Formula & System & Method & Remark & Reactive adsorption energy from the gas (negative if exothermic) [eV] \\
\hline
SiCl4 adsorbed on fluorinated rutile SnO2(110), with 4.7 terminal F and 4.7 bridging F per nm² & coverage 0.78 per nm², reacted: split into SiFCl3 (with F from the surface, unbound) and Cl (on Sn), 1 Si-Cl bond opened & rev-vdW-DF2//r2SCAN+rVV10 & not checked against measurements; depends on the slab's thickness; other products may be lower & -1.06 \\
SnCl$_4$/Si(100)-(2×1) with OH and H on opposite ends of each dimer and every OH on the same side of the row & coverage 0.85 per nm², reacted: split into SnCl3 (on Si) and Cl (on Si), 1 Sn-Cl bond opened & rev-vdW-DF2//r2SCAN+rVV10 & not checked against measurements; other products may be lower & -1.46 \\
SiHCl$_3$ adsorbed on the clean RuAl(110) surface & coverage 1.00 per nm², reacted: split into SiCl2 (on Ru), H (on Ru) and Cl (on Al and Ru), 1 Si-H and 1 Si-Cl bonds opened & vdW-DF2 & the same calculation in r2SCAN+rVV10 missed its lab check; other products may be lower & -1.95 \\
EtOH adsorbed on bare bixbyite Y2O3(111) & coverage 0.52 per nm², reacted: split into C2H5O (on Y) and H (on O), 1 O-H bond opened & RPBE-D3//r2SCAN+rVV10 & other products may be lower & -2.19 \\
Sn(NMe2)4 adsorbed on bare Co(0001) & coverage 0.68 per nm², reacted: split into SnC6H18N3 (on Co) and C2H6N (on Co), 1 Sn-N bond opened & rev-vdW-DF2 & the same calculation in r2SCAN+rVV10 missed its lab check; other products may be lower & -3.59 \\
Ru(0001) with adsorbed SiCl$_2$ and no other surface species or termination layer & coverage 0.99 per nm², reacted: split into SiCl (on Ru) and Cl (on Ru), 1 Si-Cl bond opened & rev-vdW-DF2 & the same calculation in r2SCAN+rVV10 missed its lab check; other products may be lower & -4.15 \\
NO adsorbed on bare Si0.5Ge0.5(100), with buckled dimers (p(2×2)) & coverage 0.82 per nm², reacted: split into N (on Ge and Si) and O (on Ge and Si), 1 N-O bond opened & RPBE-D3//r2SCAN+rVV10 & the same calculation in r2SCAN+rVV10 missed its lab check; one random arrangement of the alloy; other products may be lower & -3.39 \\
XeF$_2$ on am-SiO$_2$ with a surface Si-CH$_3$ concentration of 4.1×10¹⁴ cm⁻² & coverage 0.69 per nm², reacted: split into Xe (unbound), CH3F (with CH3 from the surface, unbound) and F (on Si), 2 Xe-F bonds opened & HSE06-D3//r2SCAN+rVV10 & not checked against measurements; one small patch, and a learned potential made the glass; other products may be lower & -6.62 \\
acetylacetone (enol) adsorbed on bare rutile TiO2(110) & coverage 0.87 per nm², reacted: split into C5H7O2 (on Ti) and H (on O), 1 O-H bond opened & r2SCAN+rVV10 & depends on the slab's thickness; other products may be lower & -2.30 \\
Pt(MeCp)Me3 adsorbed on bare C54-TiSi2(001) & coverage 0.64 per nm², reacted: split into PtC3H9 (on Si and Ti) and C6H7 (on Ti), 5 Pt-C bonds opened & rev-vdW-DF2 & not checked against measurements; the thin slab distorts; the surface is metastable, as it has a lower form; other products may be lower & -4.88 \\
atomic N on AlN(0001) with three NH$_2$ and one NH$_3$ per four top Al atoms & coverage 1.00 per nm², reacted: N2H2 (with NH2 from the surface, on Al) & RPBE-D3//r2SCAN+rVV10 & not checked against measurements; the slab has an unscreened polarization field; other products may be lower & -2.61 \\
CH$_2$ on a (2×2)-O overlayer at fcc hollows on Ir(111), θ_O = 1/4 ML & coverage 0.98 per nm², reacted: split into CH (on Ir and O) and H (on Ir), 1 C-H bond opened & r2SCAN+rVV10 & not checked against measurements; other products may be lower & -4.57 \\
F$_2$ adsorbed on the β-Si$_3$N$_4$(0001) surface bearing 6.0 F and 6.0 NH groups per nm² & coverage 0.67 per nm², reacted: split into F (on N) and F (on Si), 1 F-F bond opened & rev-vdW-DF2//r2SCAN+rVV10 & not checked against measurements; other products may be lower & -2.17 \\
trimethylsilyl chloride adsorbed on the bare (10$\bar{1}$0) surface of GaN & coverage 1.01 per nm², reacted: split into SiC2H6Cl (on Ga and N) and CH3 (on Ga), 1 Si-C bond opened & ωB97M-V//r2SCAN+rVV10 & not checked against measurements; other products may be lower & -2.94 \\
H2O2 adsorbed on bare NiAl(110) & coverage 1.08 per nm², reacted: split into 2 × OH (on Al and Ni), 1 O-O bond opened & vdW-DF2 & the same calculation in r2SCAN+rVV10 missed its lab check; other products may be lower & -5.06 \\
COS on hydroxylated monoclinic HfO$_2$($\bar{1}$11) with 2.3 terminal and 2.3 bridging OH per nm² & coverage 0.76 per nm², reacted: CHSO2 (with OH from the surface, on Hf) & r2SCAN+rVV10 & not checked against measurements; other products may be lower & -0.82 \\
hydroxylated monoclinic ZrO$_2$($\bar{1}$11) (4.5 bridging OH per nm²) with adsorbed B$_2$H$_6$ & coverage 0.75 per nm², reacted: 1 of its B on 1 O, 1 of its H on 1 Zr, 1 of its B on 1 Zr, rearranged, and in the adsorbate 1 B-H bond opened, and in the surface 1 Zr-O bond opened and 1 Zr-O bond formed & HSE06-D3//r2SCAN+rVV10 & not checked against measurements; other products may be lower & -1.39 \\
SF$_4$ precursor or reactant on an unpassivated α-Al$_2$O$_3$(0001) surface & coverage 0.73 per nm², reacted: split into SF3 (on O) and F (on Al), 1 S-F bond opened & RPBE-D3//r2SCAN+rVV10 & not checked against measurements; other products may be lower & -1.74 \\
Ta(110) with adsorbed Si$_2$Cl$_6$ and no other surface species or termination layer & coverage 0.81 per nm², reacted: split into SiCl (on Ta), 5 × Cl (on Ta) and Si (on Ta), 1 Si-Si and 5 Si-Cl bonds opened & r2SCAN+rVV10 & this method missed its lab check; other products may be lower & -11.67 \\
Hf(NMe2)4 adsorbed on hydroxylated bixbyite In2O3(111), with 3.4 bridging OH per nm² & coverage 0.56 per nm², reacted: HfC8H25N4 (with H from the surface, on In and O) & ωB97M-V//r2SCAN+rVV10 & not checked against measurements; other products may be lower & -2.80 \\
EtI adsorbed on bare θ-TaN(0001), ending in Ta & coverage 1.12 per nm², reacted: split into C2H4 (on Ta), I (on Ta) and H (on Ta), 1 C-H and 1 I-C bonds opened & r2SCAN+rVV10 & this method missed its lab check; the surface is metastable, as it has a lower form; other products may be lower & -6.19 \\
SiH$_4$ on clean β-Mo$_2$N(001) & coverage 0.69 per nm², reacted: split into SiH (on Mo) and 3 × H (on Mo), 3 Si-H bonds opened & rev-vdW-DF2 & the same calculation in r2SCAN+rVV10 missed its lab check; the surface is metastable, as it has a lower form; other products may be lower & -2.77 \\
SiMeCl3 adsorbed on bare Ge(100), with buckled dimers (p(2×2)) & coverage 0.78 per nm², reacted: split into SiCH3Cl2 (on Ge) and Cl (on Ge), 1 Si-Cl bond opened & rev-vdW-DF2//r2SCAN+rVV10 & the same calculation in r2SCAN+rVV10 missed its lab check; other products may be lower & -1.40 \\
Ni(111) with adsorbed HCl and no other surface species or termination layer & coverage 1.20 per nm², reacted: split into Cl (on Ni) and H (on Ni), 1 Cl-H bond opened & rev-vdW-DF2 & the same calculation in r2SCAN+rVV10 missed its lab check; other products may be lower & -1.89 \\